| crystal | symmetry | system | theory | remark | result |
|---|---|---|---|---|---|
| VCr2O6 | P42/mnm | Bi substituting for V, 1 in 4 | PBEsol | doubtful: the moment doesn't fit the electron count, so bands are partly filled on this k-mesh | net spin magnetic moment per cell 19.33 μB; largest local magnetic moment (spin contribution) 2.259 μB |
| Sn3N4 | P31c | neutral N vacancy (site 2 of 4), 28-atom cell | PBEsol | doubtful | net spin magnetic moment per cell 0.258 μB; largest local magnetic moment (spin contribution) 0.010 μB |
| orthorhombic Li$_{2}$TaNbO$_{6}$ | Amm2 | neutral v$_{\mathrm{Li}}$ defect, simulation box of 30 atoms | LDA | doubtful: the moment doesn't fit the electron count, so bands are partly filled on this k-mesh | net spin magnetic moment per cell 0.892 μB; largest local magnetic moment (spin contribution) 0.165 μB |
| rhombohedral MnGeO$_{3}$ | R3c | neutral O$_{\mathrm{i}}$ defect, simulation box of 40 atoms | LDA | - | net spin magnetic moment per cell 0.070 μB; largest local magnetic moment (spin contribution) 4.716 μB |
| rhombohedral MnS | R-3m | neutral H$_{\mathrm{i}}$ defect, simulation box of 28 atoms | PW91 | - | net spin magnetic moment per cell 1 μB; largest local magnetic moment (spin contribution) 4.098 μB |
| rutile MnF$_{2}$ | P4$_{2}$/mnm | neutral v$_{\mathrm{F}}$ defect, simulation box of 24 atoms | r²SCAN+rVV10 | - | net spin magnetic moment per cell 1 μB; largest local magnetic moment (spin contribution) 4.267 μB |
| matlockite-type BaFCl | P4/nmm | O substituting for F, 12.5% O | r2SCAN | - | net spin magnetic moment per cell 0.999 μB; largest local magnetic moment (spin contribution) 0.712 μB |
| monoclinic SnGe$_{3}$Si$_{2}$N$_{8}$ | Pm | Bi$_{\mathrm{Ge}}$ defect (site 1 of 3), site fraction 1/6 | PBE | doubtful | net spin magnetic moment per cell 0.333 μB; largest local magnetic moment (spin contribution) 0.045 μB |
| WS2 | - | As substituting for S in a sheet, 12.5% As | WC | doubtful | net spin magnetic moment per cell 0.413 μB; largest local magnetic moment (spin contribution) 0.070 μB |
| orthorhombic ordered Sn$_{0.5}$Ge$_{0.5}$O$_{2}$ | Cmmm | vanadium-for-tin substitution, site fraction 1/4 | PBEsol | - | net spin magnetic moment per cell 1 μB; largest local magnetic moment (spin contribution) 0.939 μB |
| Y2InGaAl2N6 | P1 | Ti_Y defect (site 1 of 2), 16.7% Ti-doped | r²SCAN+D3(BJ)-ATM | - | net spin magnetic moment per cell 0.926 μB; largest local magnetic moment (spin contribution) 0.413 μB |
| beta-Ga$_{2}$O$_{3}$ | - | N$_{\mathrm{O}}$ defect (site 3 of 3), dopant: N, 5.56% | PBEsol | - | net spin magnetic moment per cell 1 μB; largest local magnetic moment (spin contribution) 0.560 μB |
| monoclinic YSc$_{4}$N$_{5}$ | C2/m | neutral v$_{\mathrm{Sc}}$ defect (site 1 of 2), simulation box of 30 atoms | BLYP | doubtful: the moment doesn't fit the electron count, so bands are partly filled on this k-mesh | net spin magnetic moment per cell 1.633 μB; largest local magnetic moment (spin contribution) 0.286 μB |
| WMoSe4 | P-6m2 | neutral Li interstitial, 24-atom cell | optB88-vdW | doubtful | net spin magnetic moment per cell 0.196 μB; largest local magnetic moment (spin contribution) 0.067 μB |
| orthorhombic BaSrTi$_{2}$O$_{6}$ | Amm2 | N$_{\mathrm{O}}$ defect (site 2 of 4), dopant: N, 8.33% | PBE | - | net spin magnetic moment per cell 1 μB |
| trigonal CaMn$_{2}$Sb$_{2}$ | P-3m1 | neutral Ca$_{\mathrm{Sb}}$ defect, biaxially strained by -2.4% in the (0001) plane (ordered-cell indices), supercell of 30 atoms | PBEsol | - | net spin magnetic moment per cell 0.236 μB; largest local magnetic moment (spin contribution) 3.650 μB |
| orthorhombic BaZrO$_{3}$ | Cmmm | neutral v$_{\mathrm{Zr}}$ defect, 30-atom supercell at +0.8% (110) epitaxial strain | PBEsol | - | net spin magnetic moment per cell 4 μB; largest local magnetic moment (spin contribution) 0.434 μB |
| rutile-type SiO$_{2}$ | - | Bi$_{\mathrm{Si}}$ defect, site fraction 1/8 | r²SCAN+rVV10 | doubtful | net spin magnetic moment per cell 0.500 μB; largest local magnetic moment (spin contribution) 0.119 μB |
| orthorhombic MnFe$_{2}$Al | Immm | Cd$_{\mathrm{Al}}$ defect, +0.75% equibiaxial strain in (100) ∥ cubic {110}, replacing 1 in every 8 | r2SCAN | doubtful: the moment doesn't fit the electron count, so bands are partly filled on this k-mesh | net spin magnetic moment per cell 23.66 μB; largest local magnetic moment (spin contribution) 3.307 μB |
| M'-YTaO$_{4}$ | P2/c | neutral v$_{\mathrm{Y}}$ defect, simulation box of 24 atoms | PBE | - | net spin magnetic moment per cell 3.001 μB; largest local magnetic moment (spin contribution) 0.427 μB |
| Sn3ZnO4 | Pmm2 | F substituting for O (next to 2 Zn), 1 in 16 | LDA | doubtful | net spin magnetic moment per cell 0.362 μB; largest local magnetic moment (spin contribution) 0.062 μB |
| monoclinic H$_{4}$MgZnO$_{4}$ | C2/m | Cu$_{\mathrm{Mg}}$ defect, site fraction 1/4 | LDA | - | net spin magnetic moment per cell 1 μB; largest local magnetic moment (spin contribution) 0.603 μB |
| monoclinic KNbO$_{3}$ | Pm | Hf$_{\mathrm{Nb}}$ defect, +2.25% (001) epitaxial strain, dopant fraction 1/6 | AM05 | doubtful: the moment doesn't fit the electron count, so bands are partly filled on this k-mesh | net spin magnetic moment per cell 0.518 μB; largest local magnetic moment (spin contribution) 0.042 μB |
| BiSbTe3 | - | Pb substituting for Sb in a sheet, under +3% of biaxial strain in its plane, 25% Pb | r2SCAN | doubtful: the moment doesn't fit the electron count, so bands are partly filled on this k-mesh | net spin magnetic moment per cell 0.778 μB; largest local magnetic moment (spin contribution) 0.080 μB |
| Ga5AlN6 | Cm | neutral Ga vacancy (site 4 of 5), 36-atom cell | r2SCAN | - | net spin magnetic moment per cell 3 μB; largest local magnetic moment (spin contribution) 0.269 μB |
| monoclinic CdZn$_{2}$O$_{3}$ | Cm | Mn$_{\mathrm{Zn}}$ defect (site 4 of 4), dopant: Mn, 8.33% | PBEsol | doubtful: the moment doesn't fit the electron count, so bands are partly filled on this k-mesh | net spin magnetic moment per cell 4.481 μB; largest local magnetic moment (spin contribution) 3.433 μB |
| trigonal Pb$_{2}$Sc$_{2}$Se$_{5}$ | P-3m1 | I$_{\mathrm{Se}}$ defect (next to 3 Sc), site fraction 1/20 | LDA | doubtful | net spin magnetic moment per cell 0.000 μB; largest local magnetic moment (spin contribution) 0.000 μB |
| Mo4S5Se3 | P3m1 | In substituting for Mo (site 3 of 4), 1 in 12 | vdW-DF | doubtful | net spin magnetic moment per cell 0.276 μB; largest local magnetic moment (spin contribution) 0.089 μB |
| trigonal In$_{6}$Ga$_{2}$Se$_{5}$S$_{3}$ | P3m1 | Pb$_{\mathrm{In}}$ defect (site 4 of 6), dopant: Pb, 5.56% | PBE+D3(BJ) | doubtful | net spin magnetic moment per cell 0.288 μB; largest local magnetic moment (spin contribution) 0.041 μB |
| trigonal SnSi$_{2}$CGe$_{2}$ | P3m1 | neutral v$_{\mathrm{Sn}}$ defect, simulation box of 24 atoms | PBEsol | doubtful | net spin magnetic moment per cell 0.122 μB; largest local magnetic moment (spin contribution) 0.012 μB |
| trigonal Mg$_{2}$CdO$_{3}$ | P-3m1 | N$_{\mathrm{O}}$ defect (next to 3 Cd and 3 Mg), site fraction 1/12 | LDA | doubtful | net spin magnetic moment per cell 1 μB; largest local magnetic moment (spin contribution) 0.551 μB |
| tetragonal BaPbTi$_{2}$O$_{6}$ | I4mm | neutral Li$_{\mathrm{i}}$ defect, simulation box of 30 atoms | PBE | doubtful | net spin magnetic moment per cell 0.246 μB; largest local magnetic moment (spin contribution) 0.137 μB |